Computed values

Calculations on the gas-phase oxidative insertion of Rh(Me-amd)(CO) into HCl to form RhH(Me-amd)Cl(CO) (Me-amd: N,N'-dimethylacetamidinate) with ωB97X-D3(BJ) yield a d(Cl–H) of the broken bond in the product of 2.94 Å, a Mayer bond order between the formerly bonded Cl and H atoms in the product of 0.00, a length of the newly formed Rh–Cl bond in the product of 2.30 Å, a product Mayer bond order for the newly created Rh–Cl bond of 0.85, a length of the newly formed Rh–H bond in the product of 1.49 Å and a product Mayer bond order for the newly created Rh–H bond of 0.95.
With ωB97X-D3(BJ), we obtain for the transition state for the oxidative addition reaction PtCl2(CO) + HCl → PtHCl3(CO) in the gas phase (singlet PES) a breaking Cl–H bond length of 1.84 Å, a breaking-bond Cl-H MBO of 0.28, an interatomic distance R(Pt-Cl) of the incipient bond of 2.33 Å, a Pt–Cl Mayer bond order (forming bond) of 0.70, an interatomic distance R(Pt-H) of the incipient bond of 1.56 Å and a Pt–H Mayer bond order (forming bond) of 0.70.
With ωB97X-D3(BJ), we obtain for the gas-phase oxidative addition RhCp(CO) + HCl → RhHCpCl(CO) a d(Cl–H) of the broken bond in the product of 2.65 Å, a Mayer bond order between the formerly bonded Cl and H atoms in the product of 0.00, a length of the newly formed Rh–Cl bond in the product of 2.32 Å, a product Mayer bond order for the newly created Rh–Cl bond of 0.86, a length of the newly formed Rh–H bond in the product of 1.53 Å and a product Mayer bond order for the newly created Rh–H bond of 0.86.
With ωB97X-D3(BJ), we obtain for the gas-phase oxidative addition NbCp(CO)3 + HCl → NbHCpCl(CO)3 a d(Cl–H) of the broken bond in the product of 2.81 Å, a Mayer bond order between the formerly bonded Cl and H atoms in the product of 0.00, a length of the newly formed Nb–Cl bond in the product of 2.50 Å, a product Mayer bond order for the newly created Nb–Cl bond of 0.88, a length of the newly formed Nb–H bond in the product of 1.79 Å and a product Mayer bond order for the newly created Nb–H bond of 0.79.